TaNbW$_{6}$ (P4/mmm, no. 123) was studied in OFR2, where its density of states N(E) averaged over approximately E$_{F}$ ± 0.4 eV equals 0.411 states/eV per atom.